Calculated properties

Sc3SiC (Cmcm) by DFT-r2SCAN => mean atomic volume 17.3 Å^3/atom
Ga5Al6 (C2/m) by DFT-r2SCAN => 450 nm reflectance 91 %, 550 nm reflectance 91 %, 633 nm reflectance 90 %, 650 nm reflectance 90 %
Hf2PdCu3 (P4mm, No. 99) by DFT-r2SCAN => μ_0M 0.025 T, spin polarization of the density of states at the Fermi level 16 %
ordered Ba0.5Sr0.5Te (P4/mmm, No. 123) by DFT-HSE06 => computed bandgap 2.35 eV
LiNb2O4 (Pnnm, No. 58) by DFT-r2SCAN => density 5.44 g cm⁻³
NiPt3O8 (R-3m) by r2SCAN+rVV10 => E_hull 84 meV/atom, cohesive energy 4.50 eV per atom, density 9.43 g cm⁻³, ΔE_f with SOC -0.676 eV per atom
Ni2PtSi4 (R-3m, No. 166) by DFT-r2SCAN => lightness (L*) 72, color coordinate a* 5, yellowness (b*) 2, C* 6
La3Mg3Ir2Pd (P-62m, No. 189) by DFT-r2SCAN => optical absorption per unit volume of a small spherical particle in water between 400 and 700 nm 17 μm²/μm³, optical absorption per unit volume of a small spherical particle in water between 700 and 1350 nm 5.3 μm²/μm³
CaNi2AsN (Cmcm, No. 63) by DFT-r2SCAN => resistivity–mean free path product along the worst axis 39.3 ×10⁻¹⁶ Ω m²
ZrNi2P2 (I4/mmm, No. 139) by DFT-r2SCAN => lightness (L*) 77, color coordinate a* 0.00, yellowness (b*) 3, C* 3
TaFe2Rh (P4/mmm) by DFT-r2SCAN => bare conduction-electron plasma energy E_p 4.43 eV, lowest plasmon energy 15.32 eV, total solar absorptance of an opaque surface 42 %, T_lum (film thickness 10 nm) 12 %, width of the hyperbolic frequency range 0.00 eV, average interband contribution to Im(ε) in the 800–2500 nm range 28
CrPd5Cu4 (P4/mmm, No. 123) by DFT-r2SCAN => mean Bader charge on chromium atoms 0.91 e, mean Bader charge on palladium atoms -0.38 e, mean Bader charge on copper atoms 0.24 e
NiInGaO4 (Imma, No. 74) by r2SCAN+U => electric field gradient (EFG) V_zz at nickel nuclei -0.44 ×10²¹ V/m², asymmetry parameter of the electric field gradient at Ni 0.02, absolute value of the nuclear quadrupole coupling constant of nickel 1.74 MHz, highest Ni NQR frequency 0.871 MHz, electric field gradient (EFG) V_zz at indium nuclei -2.32 ×10²¹ V/m², asymmetry parameter of the electric field gradient at In 0.99
purple plague (AuAl2) by DFT-r2SCAN => wavelength at the reflectance minimum 530 nm, reflectance at the dip minimum 16 %
Sb4O5Cl2 (P2_1/c, No. 14), 121Sb Mössbauer resonance by r2SCAN+rVV10 => mean IS (vs. InSb) -5.04 mm/s
La2FeRu3 (R-3m, No. 166) by DFT-r2SCAN => average Bader volume of La 19.6 Å³, average Bader volume of Fe 13.8 Å³, average Bader volume of Ru 19.6 Å³